Computed values

compound & space group & case & functional & remark & log10 of the carbon solubility (atoms per host atom) at 100 °C & log10 of the carbon solubility (atoms per host atom) at 400 °C & log10 of the carbon solubility (atoms per host atom) at 800 °C \\
\hline
tantalum disilicide & P6$_{2}$22 & carbon interstitial (C$_{i}$), in 1 bar CH$_{4}$ + 1 bar H$_{2}$, provided no compound precipitates & r2SCAN meta-GGA & not checked against measurements & -54.8 & -28.2 & -15.6 \\